At the DFT-PBEsol level, the (11$\bar{2}$0) SrCaNCl surface (R3m) (d$_{slab}$ = 7.5 Å) shows an electron affinity χ of 1.56 eV.